compound & case & functional & remark & energy relative to the polar Pca21 phase [meV per formula unit] \\
\hline
nonpolar Pbcn phase of HfO2 with 3.12% cation-site Al and 1.56% anion-site H substitution & stress-free, one quasi-random Hf31AlO63H cell & DFT-LDA & not checked against measurements & 117.0 \\